crystal & space group & case & method & calculated energy band gap [eV] \\
\hline
C₅V₃W₂ & I-4m2 & keeping the W₂Si₃C₅ lattice & r2SCAN meta-GGA & 0.00 \\